Computed values

crystal, system, functional, remark, result
amorphous gallium zinc oxide with an atomic Ga:Zn ratio of 1:5, "O atom (bonded to 3 Zn; 2.98 Å from the defect) at an O vacancy (charge +2; the missing O was bonded to 4 Zn; nearest metals Zn at 2.1 Å, Zn at 2.3 Å, Zn at 2.3 Å, Zn at 2.4 Å and Zn at 2.9 Å)", r²SCAN, such values missed their lab check; a learned potential made the glass, quadrupole coupling C_Q of ¹⁷O 5.22 MHz; field-gradient asymmetry η 0.53
amorphous In2O3 (a-In2O3), "O atom (bonded to 4 In; 3.43 Å from the defect) at interstitial H (charge +1; as a hydroxyl; nearest metals In at 2.6 Å, In at 2.7 Å, In at 2.8 Å, In at 2.9 Å and In at 3.1 Å)", r²SCAN, such values missed their lab check; a learned potential made the glass, quadrupole coupling C_Q of ¹⁷O 2.07 MHz; field-gradient asymmetry η 0.62
low-density non-crystalline InGaZnO4 (mass density 4.75 g/cm³), "O atom (bonded to 1 In and 3 Zn; 2.94 Å from the defect) at an O vacancy holding two H (charge 0; as two H on metals; the missing O was bonded to 2 In, 1 Ga and 1 Zn; nearest metals Zn at 2.0 Å, Ga at 2.4 Å, In at 2.5 Å, In at 2.5 Å and Ga at 3.3 Å)", HSE06 on r²SCAN geometries, such values missed their lab check; a learned potential made the glass, quadrupole coupling C_Q of ¹⁷O -2.04 MHz
amorphous indium zinc oxide with an atomic In:Zn ratio of 1:1, "O atom (bonded to 3 In and 1 Zn; 3.42 Å from the defect) at interstitial H (charge +1; as a hydroxyl; nearest metals Zn at 2.4 Å, Zn at 2.6 Å, In at 2.6 Å, In at 2.8 Å and In at 3.0 Å)", r²SCAN, "such values missed their lab check; a learned potential made the glass; the sign means little, as η is near 1", quadrupole coupling C_Q of ¹⁷O 2.21 MHz; field-gradient asymmetry η 0.98
amorphous In-Ga-Zn-O (In:Ga:Zn = 5:1:6), "O atom (bonded to 1 In and 2 Zn; 3.68 Å from the defect) at interstitial H (charge +1; as a hydroxyl; nearest metals Zn at 2.5 Å, In at 2.6 Å, In at 2.7 Å, In at 3.1 Å and Ga at 3.2 Å)", LAK on r²SCAN geometries, such values missed their lab check; a learned potential made the glass, quadrupole coupling C_Q of ¹⁷O 4.35 MHz
amorphous In-Ga-Zn oxide (In:Ga:Zn = 3:1:2), "O atom (bonded to 2 In, 1 Ga and 1 Zn; 2.79 Å from the defect) at interstitial H (charge -1; as a hydroxyl; nearest metals Zn at 2.3 Å, Ga at 2.4 Å, Zn at 2.7 Å, In at 2.8 Å and Ga at 2.8 Å)", HSE06 on r²SCAN geometries, "such values missed their lab check; a learned potential made the glass; it may ionize in a larger cell; metals trap two of the electrons, and in HSE06 such forms are almost never as stable as charge +1; includes a lasting rearrangement of the glass", quadrupole coupling C_Q of ¹⁷O 3.47 MHz
amorphous In-Ga-Zn-O (In:Ga:Zn = 4:1:1), "O atom (bonded to 3 In at 2.06 to 2.11 Å), undefected host, quenched structure no. 3", LAK on r²SCAN geometries, such values missed their lab check; a learned potential made the glass, quadrupole coupling C_Q of ¹⁷O 4.02 MHz
amorphous In-Ga-Zn oxide (In:Ga:Zn = 1:3:6), "O atom (bonded to 1 In, 1 Ga and 1 Zn; 3.74 Å from the defect) at interstitial H (charge -1; as H on metal; nearest metals Zn at 1.6 Å, Zn at 1.7 Å, Ga at 2.3 Å, Zn at 2.8 Å and In at 3.1 Å)", HSE06 on r²SCAN geometries, such values missed their lab check; a learned potential made the glass; usually not the lowest form at this charge, quadrupole coupling C_Q of ¹⁷O 5.39 MHz
amorphous In-Ga-Zn-O (In:Ga:Zn = 2:2:1), "O atom (bonded to 3 In and 1 Ga; 3.99 Å from the defect) at interstitial H (charge +1; as a hydroxyl; nearest metals In at 2.6 Å, In at 2.8 Å, In at 2.9 Å, In at 3.0 Å and Ga at 3.1 Å)", LAK on r²SCAN geometries, such values missed their lab check; a learned potential made the glass, quadrupole coupling C_Q of ¹⁷O -3.47 MHz
amorphous In-Ga-Zn-O (In:Ga:Zn = 2:1:3), "O atom (bonded to 1 In, 1 Ga and 1 Zn; 2.85 Å from the defect) at an O vacancy (charge +2; the missing O was bonded to 1 In, 1 Ga and 2 Zn; nearest metals Zn at 2.1 Å, Zn at 2.1 Å, In at 2.4 Å, Ga at 2.6 Å and In at 3.0 Å)", HSE06 on r²SCAN geometries, such values missed their lab check; a learned potential made the glass, quadrupole coupling C_Q of ¹⁷O 6.50 MHz
amorphous Ga-Zn oxide (Ga:Zn = 1:2), "O atom (bonded to 1 Ga and 3 Zn; 3.26 Å from the defect) at an O vacancy holding one H (charge +1; as H on metal; the missing O was bonded to 2 Ga and 2 Zn; nearest metals Ga at 1.7 Å, Zn at 2.5 Å, Zn at 2.7 Å, Zn at 3.4 Å and Ga at 3.6 Å)", r²SCAN, such values missed their lab check; a learned potential made the glass; includes a lasting rearrangement of the glass, quadrupole coupling C_Q of ¹⁷O 2.87 MHz; field-gradient asymmetry η 0.22
amorphous indium gallium oxide with an atomic In:Ga ratio of 3:1, "O atom (bonded to 2 In and 1 Ga at 1.82 to 2.28 Å), undefected host, quenched structure no. 3", LAK on r²SCAN geometries, such values missed their lab check; a learned potential made the glass, quadrupole coupling C_Q of ¹⁷O 1.48 MHz